First-principles data

## Ta6Co7 (R-3m), (10-11) surface, 8.2 Å film
PBEsol results
work function: 4.32 eV

## triclinic Au<sub>3</sub>GeSb (P-1), (010)-oriented surface, t<sub>film</sub> = 12.4 Å
r2SCAN results
work function: 4.69 eV

## monoclinic NiV<sub>2</sub>Se<sub>4</sub> (C2/m), (010)-oriented surface, t<sub>film</sub> = 6.7 Å
SG4 results
work function: 4.85 eV

## TaCu<sub>5</sub>, slab model of the (101) surface, film thickness ca. 10 Å, Miller indices {301} in the underlying tetragonal lattice, Pt substitution at the outermost Cu positions
PBEsol results
work function: 5.13 eV

## tetragonal Ti<sub>2</sub>Pd<sub>2</sub>AlSb (I-42d), (110)-oriented surface, t<sub>film</sub> = 8.5 Å
LDA results
work function: 4.05 eV

## Ag5Cu4 (Fmm2), (100) surface, 7.8 Å film
HSE06 results
remark: doubtful
work function: 4.11 eV

## orthorhombic Ti<sub>3</sub>MoIr (Cmcm), (001)-oriented surface, t<sub>film</sub> = 4.4 Å
HSE06 results
work function: 4.27 eV

## tetragonal Ta<sub>2</sub>VW<sub>3</sub> (P4/mmm), (110)-oriented surface, t<sub>film</sub> = 4.5 Å
HSE12s results
work function: 4.76 eV

## tetragonal TaRuRhGa (I-4m2), (100)-oriented surface, t<sub>film</sub> = 10.3 Å
r²SCAN+SOC results
work function: 4.65 eV

## monoclinic ordered VSnS<sub>1.5</sub>Se<sub>2.5</sub> (Cm), freestanding sheet, layer number N = 1
r²SCAN+D3(BJ) results
remark: doubtful
work function: 6.00 eV

## trigonal Co<sub>2</sub>Ni<sub>7</sub> (P-31m), (11-20)-oriented surface, t<sub>film</sub> = 4.2 Å
HSE12 results
remark: doubtful: the run may have ended in a false, metastable or unconverged electronic or spin state
work function: 3.99 eV

## monoclinic Ag<sub>2</sub>SbF<sub>8</sub> (C2/m), (010)-oriented surface, t<sub>film</sub> = 7.7 Å
HSE06 results
remark: doubtful
work function: 7.92 eV

## hexagonal YPt<sub>2</sub>Sn (P6<sub>3</sub>/mmc), (10-10)-oriented surface, t<sub>film</sub> = 3.9 Å
HISS results
work function: 3.86 eV

## Lu2Cu2In (P4/mbm), (100) surface, 3.6 Å film
HSE06 results
work function: 3.18 eV

## Zr<sub>3</sub>TaSe<sub>8</sub>, neutral selenium vacancy defect (Vac<sub>Se</sub>) (site 3 of 4) in a sheet, 36 atoms per supercell
r2SCAN results
work function: 5.02 eV

## hexagonal Ca<sub>2</sub>Pd<sub>6</sub>Ge<sub>3</sub> (P-62m), (10-10)-oriented surface, t<sub>film</sub> = 12.6 Å
r²SCAN+SOC results
work function: 3.64 eV